[HSE12] AlOSc3 (P6_3/mmc, no. 194): density of states within about 0.2 eV of the Fermi level = 0.583 states/eV per atom
[DFT-PBEsol] Ag3RuY4 (P4/mmm, no. 123): density of states within about 0.2 eV of the Fermi level = 0.747 states/eV per atom, shear modulus (Hill average) = 35.09 GPa, Young's modulus (Hill average) = 92.49 GPa, elastic constant C11 = 134.8 GPa, elastic constant C12 = 54.44 GPa, elastic constant C13 = 66.84 GPa
[AM05] HgSnSe (Cmme): density of states within about 0.2 eV of the Fermi level = 0.129 states/eV per atom
[DFT-r2SCAN] α-Sr2VO4 (I4/mmm), +1.6% biaxial strain in the (100) plane: density of states within about 0.2 eV of the Fermi level = 0.278 states/eV per atom, spin polarisation near the Fermi level = 98.14 %, largest spin moment on one atom = 0.858 μB, energy relative to the unstrained cell = 5.657 meV/atom, mean in-plane stress, positive in tension = 4.210 GPa
[TM] ScSnTe (P4/nmm), +1% biaxial strain in the (001) plane: density of states within about 0.2 eV of the Fermi level = 0.515 states/eV per atom, energy relative to the unstrained cell = 2.165 meV/atom, mean in-plane stress, positive in tension = 1.558 GPa
[DFT-r2SCAN] C3GeSi4 (P-43m, no. 215), +1% (001) biaxial strain, out-of-plane dimension fixed: density of states within about 0.2 eV of the Fermi level = 0.102 states/eV per atom, energy relative to the unstrained cell = 2.958 meV/atom, mean in-plane stress, positive in tension = 3.793 GPa
[DFT (LDA)] MgTiCuZn (F-43m): density of states within about 0.2 eV of the Fermi level = 0.505 states/eV per atom, mean Fermi velocity = 4.422 10⁵ m/s
[DFT (LDA)] AsCdNU (R-3m, no. 166): density of states within about 0.2 eV of the Fermi level = 1.208 states/eV per atom, spin polarisation near the Fermi level = 51.97 %, largest spin moment on one atom = 0.967 μB
[optB88-vdW] CSi7 (P-4m2, no. 115): density of states within about 0.2 eV of the Fermi level = 0.027 states/eV per atom
[DFT (LDA)] α-Ti (P63/mmc): density of states within about 0.2 eV of the Fermi level = 1.239 states/eV per atom, mean Fermi velocity = 2.529 10⁵ m/s
[DFT-PBEsol] As2BaIr2 (I4/mmm, no. 139): density of states within about 0.2 eV of the Fermi level = 0.550 states/eV per atom, shear modulus (Hill average) = 45.54 GPa, Young's modulus (Hill average) = 118.0 GPa, elastic constant C11 = 199.7 GPa, elastic constant C12 = 86.92 GPa, elastic constant C13 = 59.11 GPa
[TPSS] MoPt6Zn (P4/mmm, no. 123): density of states within about 0.2 eV of the Fermi level = 0.675 states/eV per atom
[SCAN+rVV10] TiWSe2Te2 (P3m1): density of states within about 0.2 eV of the Fermi level = 0.249 states/eV per atom
[r2SCAN+SOC] V2GaC (P63/mmc), -1.5% biaxial strain in the (0001) plane: density of states within about 0.2 eV of the Fermi level = 0.559 states/eV per atom, energy relative to the unstrained cell = 5.646 meV/atom, mean in-plane stress, positive in tension = -5.257 GPa
[DFT-PBEsol] SrAu2CuSn (I-4m2): density of states within about 0.2 eV of the Fermi level = 0.435 states/eV per atom, Drude plasma energy (mean over directions) = 5.281 eV, Drude plasma energy (in the basal plane) = 5.605 eV, Drude plasma energy (along c) = 4.563 eV, resistivity times mean free path, ρλ (mean over directions) = 13.93 10⁻¹⁶ Ω m², resistivity times mean free path, ρλ (in the basal plane) = 12.44 10⁻¹⁶ Ω m²
[HSEsol] Mo3Nb3RhRu (Pmm2, no. 25): density of states within about 0.2 eV of the Fermi level = 0.743 states/eV per atom